Calculated properties

According to HSE06 hybrid DFT, Ca₂SrHf₂O₇ in I4/mmm has a mass density of 6.251 g/cm^3, an average nearest-neighbor distance ⟨dNN⟩ of 2.138 Å, a cell parameter a of 4.095 Å, a unit-cell parameter c of 20.17 Å and a mean distance d_avg of the 9 nearest atoms from the Ca site of 2.725 Å.
According to HSE06 hybrid DFT, Mg₄HgZnO₆ in C2/m has a mass density of 6.202 g/cm^3, an average nearest-neighbor distance ⟨dNN⟩ of 2.111 Å, a cell parameter a of 16.03 Å, a cell length b of 3.048 Å, a unit-cell parameter c of 5.324 Å and an interaxial angle β in the conventional cell of 109.1 deg.
At the r2SCAN meta-GGA level, Be₂CdZn₃Se₆ in P3m1 shows a mass density of 5.080 g/cm^3, an average nearest-neighbor distance ⟨dNN⟩ of 2.364 Å, a cell parameter a of 3.922 Å, a unit-cell parameter c of 19.64 Å and a mean distance d_avg of the 4 nearest atoms from the Be site of 2.328 Å.
According to r2SCAN meta-GGA, wurtzite CdO in P6₃mc has a mass density of 6.473 g/cm^3, an average nearest-neighbor distance ⟨dNN⟩ of 2.200 Å, a cell parameter a of 3.666 Å, a unit-cell parameter c of 5.660 Å and a smallest separation between any cadmium atom and another atom of 2.200 Å. In the lab, CdO (cubic, Fm-3m) shows a density of 8150 kg/m³ (298 K).
At the r2SCAN meta-GGA level, ZrTa₃Ge₂ in I4mm shows a mass density of 12.09 g/cm^3, an average nearest-neighbor distance ⟨dNN⟩ of 2.727 Å, a cell parameter a of 3.841 Å, a unit-cell parameter c of 14.52 Å and an average Ta-site bond length (first coordination sphere) of 2.746 Å.
According to HSE06 hybrid DFT, Mg3HgSe2Te2 in R3m has a mass density of 4.693 g/cm^3, an average nearest-neighbor distance ⟨dNN⟩ of 2.662 Å, a cell parameter a of 4.420 Å, a unit-cell parameter c of 43.08 Å and a mean distance d_avg of the 4 nearest atoms from the Hg site of 2.791 Å.
At the HSE06 hybrid DFT level, CsBiF₄ in P4/mmm shows a mass density of 6.087 g/cm^3, an average nearest-neighbor distance ⟨dNN⟩ of 2.497 Å, a cell parameter a of 4.028 Å, a unit-cell parameter c of 7.028 Å and a mean distance d_avg of the 8 nearest atoms from the Cs site of 2.990 Å.
At the r2SCAN meta-GGA level, WSiGe in P3₂12 shows a mass density of 11.11 g/cm^3, an average nearest-neighbor distance ⟨dNN⟩ of 2.606 Å, a cell parameter a of 4.689 Å, a unit-cell parameter c of 6.700 Å and a mean distance d_avg of the 10 nearest atoms from the W site of 2.670 Å.
At the HSE06+D3 level, Mg₂Al₂S₂Se₃ in P3̄m1 shows a mass density of 3.389 g/cm^3, an average nearest-neighbor distance ⟨dNN⟩ of 2.371 Å, a cell parameter a of 3.803 Å, a unit-cell parameter c of 15.79 Å and a mean distance d_avg of the 4 nearest atoms from the Al site of 2.374 Å.
According to r2SCAN meta-GGA, Mn₂Ru₄Al₃In₃ in I4/mmm has a mass density of 8.499 g/cm^3 and a mean distance d_avg of the 12 nearest atoms from the Ru site of 2.832 Å.
At the r2SCAN meta-GGA level, Pd2Ag3 in C2/m shows a mass density of 10.99 g/cm^3, an average nearest-neighbor distance ⟨dNN⟩ of 2.822 Å, a cell parameter a of 8.946 Å, a cell length b of 4.030 Å, a unit-cell parameter c of 6.323 Å and an interaxial angle β in the conventional cell of 134.7 deg.
According to r2SCAN meta-GGA, YPd2P2 in P4/mmm has a mass density of 7.282 g/cm^3, an average nearest-neighbor distance ⟨dNN⟩ of 2.481 Å, a cell parameter a of 4.012 Å, a unit-cell parameter c of 5.153 Å and a mean distance d_avg of the 16 nearest atoms from the Y site of 3.153 Å.